Simulation summary

Task: estimate the PET-MAD-S 1.6+D3(BJ) (machine-learned potential) result for AlTe (#160) (4 GPa).
Answer: volume 27.8 Å³ per atom

Q: What does DFT (r2SCAN) give for Si4GeSn3 (#8) (uniaxial strain ε = -3% along [100])?
A: The lowest optical phonon at the zone centre (negative if imaginary) is 60.86 cm⁻¹.

Task: estimate the DFT (r2SCAN) result for Ga7As6Bi (#119).
Answer: volume 23.9 Å³ per atom

Q: What does DFT-PBEsol give for Ru3Cu2Al5 (#123)?
A: The lowest optical phonon at the zone centre (negative if imaginary) is 82.01 cm⁻¹, the resistivity from phonons at 300 K (in the basal plane) is 10.07 μΩ cm, the resistivity from phonons at 300 K (along c) is 22.21 μΩ cm, the electron-phonon coupling constant λ is 0.317 and the electrons' mean free path at 300 K is 9.340 nm.

Q: What does hybrid DFT (HSE06) give for SnGeTe (#129)?
A: The volume is 26.6 Å³ per atom.

Q: What does LDA+SOC give for ZrPt2SSe5 (#156)?
A: The density of states within about 0.2 eV of the Fermi level is 0.153 states/eV per atom.

Task: estimate the BEEF-vdW result for Mg2CdZn2O5 (#160).
Answer: volume 13.3 Å³ per atom

Q: What does DFT (r2SCAN) give for ZrPdNiAl (F-43m)?
A: The volume is 15.4 Å³ per atom.